Calculated properties

Gd2ZrO5 in Cmcm, no. 63, (1 1 0) surface plane, terminated by 2 O, with O beneath, from the bulk band edges by HSE06 => IP 6.62 eV